Task: estimate the DFT (PBE) result for the (001) surface of MnTe2 (manganese ditelluride) (Pa-3) (thickness t = 6.3 Å) (remark: doubtful: it includes the strain energy of another functional's geometry).
Answer: surface energy 0.15 J/m2

Q: What does LDA+SOC give for the (0001) surface of intermetallic Mg3Au (P6_3/mmc) (thickness t = 4.3 Å) (remark: doubtful: it includes the strain energy of another functional's geometry)?
A: The surface energy is 0.97 J/m2.

Q: What does MACE-MPA-0 (machine-learned potential) give for the (11-20) surface of Al5P3As2 (R3m) (5.9 Å film)?
A: The surface energy is 0.74 J/m2.

Task: estimate the DFT (PBEsol) result for the (11-20) surface of intermetallic BaAgBi (P6_3/mmc) (thickness t = 7.4 Å).
Answer: surface energy 0.71 J/m2

Q: What does DFT (PBE) give for the (11-20) surface of α-LiGaO2 (R-3m) (4.4 Å film) (remark: doubtful: it includes the strain energy of another functional's geometry)?
A: The surface energy is 1.55 J/m2.

Q: What does WC give for the (110) surface of HfSnS4 (hafnium tin sulfide) (I4_1/a) (thickness t = 8.8 Å) (remark: doubtful: it includes the strain energy of another functional's geometry)?
A: The surface energy is 0.37 J/m2.

Q: What does SevenNet-0 (machine-learned potential) give for the (010) surface of Ba2LaNbO6 (C2/m) (6.1 Å film)?
A: The surface energy is 0.76 J/m2.

Task: estimate the PBE+D3 result for the (001) surface of BeO (beryllium oxide) (P4_2/mnm) (thickness t = 4.0 Å) (remark: doubtful: it includes the strain energy of another functional's geometry).
Answer: surface energy 2.17 J/m2

Q: What does EAM (force field) give for the (0001) surface of hexagonal close-packed sodium (thickness t = 12.4 Å)?
A: The surface energy is 0.13 J/m2.
In the lab, Na (bcc, Im-3m) shows a mean surface energy of 0.273 J/m² (polycrystal, ultrasonic measurement).

Q: What does DFT (r2SCAN) give for the (110) surface of CsCl-type RuSi (thickness t = 6.2 Å)?
A: The surface energy is 1.77 J/m2.

Q: What does MS2 give for the (11-20) surface of CuPt-ordered AlAs2Ga (R3m) (thickness t = 4.1 Å) (remark: doubtful: it includes the strain energy of another functional's geometry)?
A: The surface energy is 0.65 J/m2.

Task: estimate the SevenNet-0 (machine-learned potential) result for the (110) surface of intermetallic ZrVMnOs (F-43m) (thickness t = 4.4 Å).
Answer: surface energy 1.50 J/m2

Task: estimate the PET-OMAD-S (machine-learned potential) result for the (11-20) surface of MgAu2TiGe2 (magnesium gold titanium germanide) (R3m) (thickness t = 6.4 Å).
Answer: surface energy 1.18 J/m2

Q: What does DFT (r2SCAN) give for the (110) surface of ZnO (zinc oxide) (F-43m) (thickness t = 9.7 Å)?
A: The surface energy is 1.16 J/m2.

Task: estimate the DFT (PBEsol) result for the (001) surface of CdCl2 (cadmium chloride) (Pnnm) (thickness t = 3.9 Å).
Answer: surface energy 0.12 J/m2

Q: What does PBE+D3(BJ) give for the (110) surface of AlN (Fm-3m) (7.2 Å film) (remark: doubtful: it includes the strain energy of another functional's geometry)?
A: The surface energy is 3.87 J/m2.